Computed values

| compound | space group | system | method | remark | interaction energy of the pair (negative for attraction) [eV] |
|---|---|---|---|---|---|
| Mg-Fe-Cu-In compound Mg2FeCu7In2 | Cmm2 | near configuration | DFT-HSE06 | doubtful: it includes the strain energy of another functional's geometry | -0.063 |
| GaPb7S4Te4 | P1 | middle pair | DFT-r2SCAN | doubtful: it includes the strain energy of another functional's geometry | -0.498 |
| N1 Sc8 Se7 | Fmmm | near configuration | DFT-PBEsol | doubtful | -0.049 |
| Ir4 O7 Se1 | R-3 | near configuration | r2SCAN+D3(BJ) | doubtful: it includes the strain energy of another functional's geometry | -1.414 |
| C10 N2 O3 Zr15 | P-1 | two solute atoms far from each other | DFT-r2SCAN | doubtful | -0.049 |
| indium iron phosphide (In7FeP8) | Fmm2 | near configuration | r2SCAN+rVV10 | doubtful: the cells may be in different spin or electronic states, so their differences needn't come from the stated change | 1.526 |
| Nb9AlB17 | C2/m | close pair | r2SCAN+D3(BJ) | doubtful: it includes the strain energy of another functional's geometry | 0.380 |
| B15 Ge1 Mg4 | Cm | middle one of the dopant pairs | DFT-HSE06 | doubtful: it includes the strain energy of another functional's geometry | -1.315 |
| ordered Ge4RuAs0.5P3.5 | P1 | middle one of the dopant pairs | SevenNet-0 (machine-learned potential) | - | 0.072 |
| Cl2 Se12 Y21 | P1 | near configuration | HISS | doubtful: it includes the strain energy of another functional's geometry | 0.073 |
| Ti8AlS9 | Cc | middle pair | DFT-r2SCAN | doubtful: the cell, or its vacuum, may be too small for this result | 0.083 |
| Hf10MoGe5 | Pm | middle pair | SevenNet-0 (machine-learned potential) | - | 0.231 |
| As1 Ge14 Sn6 | Cm | middle one of the dopant pairs | PET-OMat-S (machine-learned potential) | - | 0.268 |
| C3 Mo1 Si3 Ti8 | Cmcm | two solute atoms far from each other | optPBE-vdW | doubtful: it includes the strain energy of another functional's geometry | 0.180 |
| ordered Sr3Ga4.5Al6.5Zn | C2 | middle one of the dopant pairs | DFT-r2SCAN | doubtful | 0.059 |
| Ni1 Sb7 Te6 | C2/m | near configuration | DFT-PBEsol | doubtful | -0.210 |
| Sb12 Se2 Te21 | P1 | two solute atoms far from each other | vdW-DF-C09 | doubtful: it includes the strain energy of another functional's geometry | -0.657 |
| Hf-Zn-Ga-Al compound Hf4Zn5GaAl6 | Fmmm | middle one of the dopant pairs | DFT-PBEsol | doubtful | 0.003 |
| Cd9 S1 Se3 Te5 | P31m | middle one of the dopant pairs | DFT-r2SCAN | - | -0.068 |
| Ta4B7P | P6/mmm | far pair | OFR2 | doubtful: it includes the strain energy of another functional's geometry | -1.260 |
| zirconium vanadium molybdenum silicide (ZrV9Mo2Si4) | P1 | near configuration | DFT-r2SCAN | doubtful: the cells may differ in a second way, such as a distortion that only some of them made, so their differences needn't come from the stated change | -0.490 |
| Zr-Sc-Pt-Zn compound ZrSc7Pt4Zn2 | R-3m | two solute atoms far from each other | r2SCAN+rVV10 | doubtful: it includes the strain energy of another functional's geometry | 0.003 |
| As5 In7 Sb1 Sn1 | P1 | near configuration | DFT-r2SCAN | doubtful | -0.186 |
| titanium lead aluminum oxide (Ti11PbAl4O2) | Pm | near configuration | r2SCAN+rVV10 | doubtful: it includes the strain energy of another functional's geometry | -0.117 |